DFT results

compound	theory	total energy with respect to the R3m structure (form 1) [meV atom⁻¹]
cubic zinc(II) sulfide	PBEsol	0.39